Computed values

## CsCl-type SrCd, +3.38% [001]/[110] shear strain
DFT-r2SCAN results
electronic DOS in a window of about ±0.2 eV centered on the Fermi energy: 0.689 states/eV per atom
mean Fermi velocity ⟨v<sub>F</sub>⟩: 6.236 10⁵ m/s
strain energy E<sub>s</sub>: 2.404 meV per atom
shear stress: 0.692 GPa

## bcc V, under biaxial strain of +1% in the (001) plane
DFT-PBEsol results
electronic DOS in a window of about ±0.2 eV centered on the Fermi energy: 1.728 states/eV per atom
mean Fermi velocity ⟨v<sub>F</sub>⟩: 4.037 10⁵ m/s
isotropically averaged Drude plasma energy: 8.338 eV
Drude ħω_p (ab-plane component): 8.280 eV
ω<sub>p</sub> ∥ c: 8.454 eV
product of resistivity and electron mean free path, averaged over directions: 3.400 10⁻¹⁶ Ω m²
lab value: unstrained V (Im-3m): plasma energy 5.29 eV (from infrared Drude fit, optical), plasma energy 4.92 eV (from infrared Drude fit, optical)

## A7 Sb, under biaxial strain of +1% in the (0001) plane
optB88-vdW results
remark: doubtful
electronic DOS in a window of about ±0.2 eV centered on the Fermi energy: 0.055 states/eV per atom

## CaGe (space group No. 63)
DFT-PBEsol results
electronic DOS in a window of about ±0.2 eV centered on the Fermi energy: 0.439 states/eV per atom
isotropically averaged Drude plasma energy: 3.240 eV
product of resistivity and electron mean free path, averaged over directions: 24.41 10⁻¹⁶ Ω m²

## LiMgPdSn (space group No. 216)
DFT-r2SCAN results
electronic DOS in a window of about ±0.2 eV centered on the Fermi energy: 0.254 states/eV per atom
mean Fermi velocity ⟨v<sub>F</sub>⟩: 10.21 10⁵ m/s

## LiAl (space group No. 227), cell parameters taken from LiZn
WC results
electronic DOS in a window of about ±0.2 eV centered on the Fermi energy: 0.158 states/eV per atom
mean Fermi velocity ⟨v<sub>F</sub>⟩: 5.287 10⁵ m/s

## fluorite-type PtSn<sub>2</sub> (space group No. 225), uniaxial [111] strain of +3%
DFT (LDA) results
electronic DOS in a window of about ±0.2 eV centered on the Fermi energy: 0.361 states/eV per atom
mean Fermi velocity ⟨v<sub>F</sub>⟩: 8.547 10⁵ m/s

## ordered Hf<sub>0.75</sub>Ti<sub>0.25</sub>N (space group No. 187)
PBE+SOC results
electronic DOS in a window of about ±0.2 eV centered on the Fermi energy: 0.274 states/eV per atom